DFT results

We ran r2SCAN (VASP) on Pt on Ag's site at the intrinsic stacking fault on (111) in Ag [Fm-3m] (remark: not checked against measurements) and found that its segregation energy (on the site nearest the fault plane, negative if bound) is 0.025 eV and its segregation energy (on the lowest site near the fault, negative if bound) is -0.001 eV. When Mo replacing Ti at the peak of the γ-surface path for a 1/2[1-10] displacement on (110) in cubic NTi [Fm-3m, no. 225] is calculated with DFT (r2SCAN) (remark: not checked against measurements), the segregation energy (on the site nearest the fault plane, negative if bound) is -0.372 eV. We ran HSE06 on r2SCAN geometries on Fe_Ga at the ISF on the (111) plane in cubic GaSb [F-43m, no. 216] (in the q = 0 charge state) (remark: not checked against measurements; the cell has little or no gap) and found that its segregation energy (on the site nearest the fault plane, negative if bound) is -0.059 eV. When Ga replacing W at the peak of the γ-surface path for a 1/2[1-11] displacement on (110) in cubic W [Im-3m, no. 229] is calculated with DFT (r2SCAN) (remark: not checked against measurements), the segregation energy (on the site nearest the fault plane, negative if bound) is -0.828 eV and the change in the fault energy per 1% of sites (estimated for a dilute random solution) is -34.8 mJ/m². When Cr replacing Mo at a stacking fault with (110) fault plane in tetragonal MoSi2 [I4/mmm, no. 139] (rigid-body shift (1/4)[1-11]) is calculated with RPBE on r2SCAN geometries (remark: not checked against measurements), the segregation energy (on the site nearest the fault plane, negative if bound) is -0.124 eV. We ran HSE06 on r2SCAN geometries on S_N at the PSF on the (11-20) plane in hexagonal AlN [P63mc, no. 186] (shift vector 1/2[1-101], supercell charge +1) (remark: not checked against measurements) and found that its segregation energy (on the site nearest the fault plane, negative if bound) is -0.409 eV. We ran PBEsol on rescaled r2SCAN geometries (VASP) on one P atom replacing one C atom at the (0001)-plane stacking fault SF(4,1) in hexagonal CSi [P63mc, no. 186] (4H, Zhdanov sequence towards the Si face, q = +1) (remark: not checked against measurements; uncertain by about 0.005 eV from the potential step across the fault) and found that its segregation energy (on the site nearest the fault plane, negative if bound, from the bulk's cubic site, from the side of the polar fault on which the guest's energy is lower) is 0.102 eV and its segregation energy (on the lowest site near the fault, negative if bound, from the bulk's cubic site, from the side of the polar fault on which the guest's energy is lower) is 0.008 eV. When substitutional Fe solute on the Zn site at the (0001) growth fault (I1) in hexagonal OZn [P63mc, no. 186] (in the q = +1 charge state) is calculated with HSE06 on r2SCAN geometries (remark: not checked against measurements), the segregation energy (on the site nearest the fault plane, negative if bound, from the side of the polar fault on which the guest's energy is lower) is 0.020 eV and the segregation energy (on the lowest site near the fault, negative if bound, from the side of the polar fault on which the guest's energy is lower) is -0.004 eV. When oxygen replacing one silicon atom in the topmost atomic plane of the nickel/silicon-terminated (111) surface of NiSi (b < a < c setting, O relaxes off-site) is calculated with r2SCAN+rVV10 on rescaled rev-vdW-DF2 geometries (remark: the same calculation in rev-vdW-DF2 missed its lab check on pure metals; reference state: a whole plane shifted sideways, so it may depend on the slab's size), the segregation energy (from the like site 4.9 Å deep, negative if this site is favored) is -2.69 eV. We ran PBEsol on r2SCAN geometries on substitutional As solute on the In site at the (0001) growth fault (I1) in hexagonal InN [P63mc, no. 186] (in the q = 0 charge state) (remark: not checked against measurements; the reference site may not be converged; the charge may not stay on the guest) and found that its segregation energy (on the site nearest the fault plane, negative if bound) is -0.059 eV and its segregation energy (on the lowest site near the fault, negative if bound) is -0.061 eV. When Cd substituting for Zn at the (111) coherent twin boundary in cubic SeZn [F-43m, no. 216] (rotational twin, charge state 0) is calculated with HSE06 on r2SCAN geometries (remark: not checked against measurements), the segregation energy (on the site nearest the fault plane, negative if bound) is -0.012 eV. We ran DFT (r2SCAN) on Pt replacing Cu at the peak of the γ-surface path for a 1/2[1-10] displacement on (110) in cubic Cu [Fm-3m, no. 225] (remark: not checked against measurements) and found that its segregation energy (on the site nearest the fault plane, negative if bound) is 0.158 eV and its segregation energy (on the lowest site near the fault, negative if bound) is 0.004 eV. We ran PBEsol on r2SCAN geometries on Re substituting for Zr at the I2 intrinsic stacking fault on (0001) in hexagonal Zr [P63/mmc, no. 194] (remark: not checked against measurements; a lower structure may be missing; may be too low, as whole planes slid) and found that its segregation energy (on the site nearest the fault plane, negative if bound) is -0.041 eV and its segregation energy (on the lowest site near the fault, negative if bound) is -0.436 eV. We ran PBEsol on r2SCAN geometries on Ti on Ru's site at the coherent twin boundary on (10-11) in Ru [P63/mmc] (remark: not checked against measurements; the reference site may not be converged) and found that its segregation energy (on the tighter site in the fault plane, negative if bound) is -0.024 eV and its segregation energy (on the lowest site near the fault, negative if bound) is -0.262 eV. We ran RPBE on rescaled rev-vdW-DF2 geometries on C substituting for one Ti atom at a depth of 1.8 Å in Si-terminated C54 TiSi2(111) (off-site relaxation of C, indices for a cell with a < b < c) (remark: the same calculation in rev-vdW-DF2 missed its lab check on pure metals; the clean surface is partly reconstructed; reference state: metastable, as a structure with a displaced host atom lies lower) and found that its segregation energy (from the like site 4.7 Å deep, negative if this site is favored) is -1.15 eV. We ran DFT (r2SCAN) on H occupying an interstitial site at the (11-20)-plane prismatic SF in hexagonal GaN [P63mc, no. 186] (shift vector 1/2[1-101], supercell charge +1) (remark: not checked against measurements) and found that its segregation energy (on the lowest site in the fault, negative if bound) is -1.080 eV.